First-principles data

amorphous Al2O3 surface with an OH density of 7.2 nm⁻², reaction O-[C4H11Si]* + MoCl5 → O-MoCl4* + [C4H11Si]Cl at a full inhibitor layer of butylsilane (bound by SiH3(nBu) + H* → SiC4H11* + H2; 2.7 per nm²), 1.11 nm² cell, gas at 10 Pa by transition-state theory on HSE06-D3(BJ)//r2SCAN+rVV10 (remark: not checked against measurements; an unconfirmed saddle; one patch of a glass that a learned potential made; the slab has a lower form; with estimated vibrations) -> Arrhenius parameter Ea for the rate constant from the adsorbed state at 400 °C 0.64 eV, log10 of the first-order rate constant for reaction of the adsorbed species, in s⁻¹, at 400 °C 8.4, common logarithm of the rate coefficient for the reverse process (per second) at 400 °C 8.2, log10 of the reaction probability per impingement at T = 400 °C -1.4
amorphous SiO2 surface with an OH density of 4.1 nm⁻², reaction [C2H3O2]* + Mo(PhEt)2 → [C2H3O2]Mo(PhEt)* + PhEt (Mo(PhEt)2 = bis(ethylbenzene)molybdenum) at a full inhibitor layer of acetic acid (bound by AcOH + OH* → C2H3O2* + H2O; 3.4 per nm²), 1.45 nm² cell, gas at 10 Pa by transition-state theory on r2SCAN+rVV10 (remark: not checked against measurements; from a constrained structure, not a true saddle; one patch of a glass that a learned potential made; the slab has a lower form; with estimated vibrations) -> Arrhenius parameter Ea for the rate constant from the adsorbed state at 250 °C 2.13 eV, base-10 logarithm of the Arrhenius A factor for reaction from the adsorbed precursor state in s⁻¹ at 250 °C 12.7, log10 of the first-order rate constant for reaction of the adsorbed species, in s⁻¹, at 250 °C -7.8, common logarithm of the rate coefficient for the reverse process (per second) at 250 °C 4.3, log10 of the reaction probability per impingement at T = 250 °C -20.6
amorphous HfO2 surface with an OH density of 6.7 nm⁻², reaction O-H* + HfCl4 → O-HfCl3* + HCl, 1.19 nm² cell, gas at 10 Pa by transition-state theory on rev-vdW-DF2//r2SCAN+rVV10 (remark: this method missed its lab check on sticking probabilities; one patch of a glass that a learned potential made) -> Arrhenius parameter Ea for the rate constant from the adsorbed state at 250 °C 0.94 eV, log10 of the first-order rate constant for reaction of the adsorbed species, in s⁻¹, at 250 °C 3.4, common logarithm of the rate coefficient for the reverse process (per second) at 250 °C 10.6, log10 of the reaction probability per impingement at T = 250 °C 0.0
TiN (100), bare, reaction [C4H9S]* + MoF6 → F* + [C4H9S]MoF5* at a full inhibitor layer of butanethiol (bound by BuSH → C4H9S* + ½ H2; 5.6 per nm²), 1.78 nm² cell, gas at 10 Pa by transition-state theory on r2SCAN+rVV10 (remark: not checked against measurements; from a constrained structure, not a true saddle; its electronic state is in doubt; the adsorbed precursor is ionized, so this holds only at about one per cell; the reference layer relaxed to a lower form; the top may be a constrained point on the way into the layer; with estimated vibrations) -> Arrhenius parameter Ea for the rate constant from the adsorbed state at 400 °C 1.65 eV, base-10 logarithm of the Arrhenius A factor for reaction from the adsorbed precursor state in s⁻¹ at 400 °C 12.2, log10 of the first-order rate constant for reaction of the adsorbed species, in s⁻¹, at 400 °C -0.2
bare W(110) surface, reaction HfCl4 → HfCl3* + Cl* at a full inhibitor layer of acetic acid (bound by AcOH → C2H3O2* + ½ H2; 7.4 per nm²), 1.48 nm² cell, gas at 10 Pa by transition-state theory on rev-vdW-DF2//r2SCAN+rVV10 (remark: not checked against measurements; from a constrained structure, not a true saddle; the inhibitors move aside, over an unknown barrier; the top may be a constrained point on the way into the layer; with estimated vibrations) -> Arrhenius parameter Ea for the rate constant from the adsorbed state at 250 °C 1.83 eV, log10 of the first-order rate constant for reaction of the adsorbed species, in s⁻¹, at 250 °C -4.5, common logarithm of the rate coefficient for the reverse process (per second) at 250 °C 8.4, log10 of the site-normalised forward rate (s⁻¹) at 250 °C, reverse step neglected -11.5
hydroxylated monoclinic ZrO2(-111) facet bearing 4.5 bridging OH groups per square nanometer, reaction O-H* + MoO2Cl2 → O-MoO2Cl* + HCl at a full inhibitor layer of butanal (bound by butanal + H* → C4H9O*; 3.0 per nm²), less one molecule per cell,, 1.33 nm² cell, gas at 10 Pa by transition-state theory on HSE06-D3(BJ)//r2SCAN+rVV10 (remark: not checked against measurements; from a constrained structure, not a true saddle; the products lie above the transition state; with estimated vibrations) -> Arrhenius parameter Ea for the rate constant from the adsorbed state at 400 °C 1.07 eV, log10 of the first-order rate constant for reaction of the adsorbed species, in s⁻¹, at 400 °C 5.2, log10 of the reaction probability per impingement at T = 400 °C 0.0
bare Mo(110) surface, reaction Mo(PhEt)2 → C16H19Mo* + H* (by C-H scission; Mo(PhEt)2 = bis(ethylbenzene)molybdenum) at a full inhibitor layer of (dimethylamino)trimethylsilane (bound by SiMe3(NMe2) → SiC5H14N* + ½ H2; 2.0 per nm²), less one molecule per cell,, 1.54 nm² cell, gas at 10 Pa by transition-state theory on optB88-vdW//r2SCAN+rVV10 (remark: not checked against measurements; with estimated vibrations) -> Arrhenius parameter Ea for the rate constant from the adsorbed state at 250 °C 0.16 eV, log10 of the first-order rate constant for reaction of the adsorbed species, in s⁻¹, at 250 °C 11.5, common logarithm of the rate coefficient for the reverse process (per second) at 250 °C 9.6
amorphous Si3N4 film surface with NH2 and NH site densities of 4.3 and 4.3 nm⁻², respectively, reaction N-H* + Ru(EtCp)2 → N-Ru(EtCp)* + EtCpH (Ru(EtCp)2 = bis(ethylcyclopentadienyl)ruthenium) at a full inhibitor layer of hexafluoroacetylacetone (enol) (bound by Hhfac + NH2* → C5HO2F6* + NH3; 1.7 per nm²), less one molecule per cell,, 1.16 nm² cell, gas at 10 Pa by transition-state theory on rev-vdW-DF2//r2SCAN+rVV10 (remark: not checked against measurements; its edge-sharing tetrahedra may be unusually reactive; one patch of a glass that a learned potential made; the slab has a lower form; with estimated vibrations) -> Arrhenius parameter Ea for the rate constant from the adsorbed state at 250 °C 2.41 eV, log10 of the first-order rate constant for reaction of the adsorbed species, in s⁻¹, at 250 °C -10.3, common logarithm of the rate coefficient for the reverse process (per second) at 250 °C 5.7, Arrhenius activation energy for desorption of the gaseous product at 250 °C 1.15 eV, log10(k_des/s⁻¹) of the gaseous product at 250 °C 7.3, log10 of the reaction probability per impingement at T = 250 °C -19.2
amorphous TiO2 surface with an OH density of 4.1 nm⁻², reaction O-H* + Ti(NMe2)4 → O-Ti(NMe2)3* + HNMe2 (Ti(NMe2)4 = tetrakis(dimethylamido)titanium) at a full inhibitor layer of acetic acid (bound by AcOH + OH* → C2H3O2* + H2O; 4.1 per nm²), less one molecule per cell,, 1.46 nm² cell, gas at 10 Pa by transition-state theory on r2SCAN+rVV10 (remark: not checked against measurements; from a constrained structure, not a true saddle; one patch of a glass that a learned potential made; with estimated vibrations) -> Arrhenius parameter Ea for the rate constant from the adsorbed state at 250 °C 0.11 eV, base-10 logarithm of the Arrhenius A factor for reaction from the adsorbed precursor state in s⁻¹ at 250 °C 7.6, log10 of the first-order rate constant for reaction of the adsorbed species, in s⁻¹, at 250 °C 6.5, common logarithm of the rate coefficient for the reverse process (per second) at 250 °C -2.0, log10 of the reaction probability per impingement at T = 250 °C -5.5
bare Ru(0001) surface, reaction Ru(tmm)(CO)3 → Ru(tmm)(CO)2* + CO* (Ru(tmm)(CO)3 = tricarbonyl(trimethylenemethane)ruthenium) at a full inhibitor layer of trichloro(propyl)silane (bound by Si(nPr)Cl3 → SiC3H7Cl* + 2 Cl*; 1.3 per nm²), less one molecule per cell,, 1.57 nm² cell, gas at 10 Pa by transition-state theory on rev-vdW-DF2//r2SCAN+rVV10 (remark: not checked against measurements; the inhibitors move aside, over an unknown barrier; with estimated vibrations) -> Arrhenius parameter Ea for the rate constant from the adsorbed state at 250 °C 0.03 eV, log10 of the first-order rate constant for reaction of the adsorbed species, in s⁻¹, at 250 °C 12.8, common logarithm of the rate coefficient for the reverse process (per second) at 250 °C 11.0, log10 of the site-normalised forward rate (s⁻¹) at 250 °C, reverse step neglected 4.2
Cu2O(100) with 5.6 bridging OH per nm² (a model of copper's native oxide), reaction [C5H7O2]* + Ru(tmm)(CO)3 → [C5H7O2]Ru(tmm)(CO)2* + CO (Ru(tmm)(CO)3 = tricarbonyl(trimethylenemethane)ruthenium) at a full inhibitor layer of acetylacetone (enol) (bound by Hacac + OH* → C5H7O2* + H2O; 2.8 per nm²), 1.43 nm² cell, gas at 10 Pa by transition-state theory on r2SCAN+rVV10 (remark: not checked against measurements; an unconfirmed saddle; with estimated vibrations) -> Arrhenius parameter Ea for the rate constant from the adsorbed state at 250 °C 2.16 eV, base-10 logarithm of the Arrhenius A factor for reaction from the adsorbed precursor state in s⁻¹ at 250 °C 12.4, log10 of the first-order rate constant for reaction of the adsorbed species, in s⁻¹, at 250 °C -8.5, common logarithm of the rate coefficient for the reverse process (per second) at 250 °C 4.7, log10 of the reaction probability per impingement at T = 250 °C -23.1
Si(100)-(2×1) with H-Si-Si-H surface dimers (one H per dimer atom), reaction Mo(C6H6)2 → Mo(C6H6)* + C6H6, 1.18 nm² cell, gas at 10 Pa by transition-state theory on optB88-vdW//r2SCAN+rVV10 (remark: r2SCAN+rVV10 missed its lab check on sticking probabilities; a lower path may exist; other bonds change too; the saddle covers only part of the step) -> Arrhenius parameter Ea for the rate constant from the adsorbed state at 250 °C 1.53 eV, log10 of the first-order rate constant for reaction of the adsorbed species, in s⁻¹, at 250 °C -1.5, common logarithm of the rate coefficient for the reverse process (per second) at 250 °C 2.5